| compound | case | method | remark | result |
|---|---|---|---|---|
| adsorbed CH3CH2O on Ir(111) bearing 1.9 preadsorbed 1,1,1,5,5,5-hexafluoroacetylacetonate (hfac) groups per nm² | 1.61 nm² cell, hfac: hexafluoroacetylacetonate | rev-vdW-DF2 | this method missed its lab check on clean surfaces; the clean surface's cell may differ in width | change in adsorption energy from the clean surface (positive if weaker) 0.08 eV |
| In-Zn-O in the amorphous phase (In:Zn at. ratio 1:2) | O atom (bonded to 2 In and 2 Zn at 1.97 to 2.27 Å), defect-free, quenched sample 3 | r2SCAN | such values missed their lab check; a learned potential made the glass; the sign means little, as η is near 1 | quadrupole coupling C_Q of ¹⁷O 2.19 MHz; field-gradient asymmetry η 0.92 |
| clean Mo(110) | band of the in-plane vibration of H bonded to three Mo (mixed with the up-and-down vibration of H bonded to three Mo; 2 modes per cell) at the reacting site after the step OMe* → H2C=O* + H* (earlier: OMe is adsorbed alone), 1.1 nm² cell | rev-vdW-DF2 | not checked against measurements; the product may have lower forms | infrared intensity (per cell, field normal to the surface) 0.5 km/mol |
| polar orthorhombic (Pca21) HfO2 with Sn on 6.25% of the cation sites | (001) film at -2% biaxial strain, one quasi-random Hf30Sn2O64 cell, uniform polarization reversal with the polar and spacer layers swapping roles | PBEsol | not checked against measurements | switching barrier 81.2 meV per formula unit; energy of the reversed state relative to the start, with the dopants left in place 0.0 meV per formula unit; spontaneous polarization (half the charge switched along c) 59.3 μC/cm² |